r2SCAN meta-GGA run on zinc-blende Ge₀.₅Si₀.₅, point defect Na_Si (remark: this charge state isn't settled) finished: nearest-neighbour Na–Ge distance, charge state +1 = 2.65 Å, Δr(Na) from the lattice site, q = +1 = 1.03 Å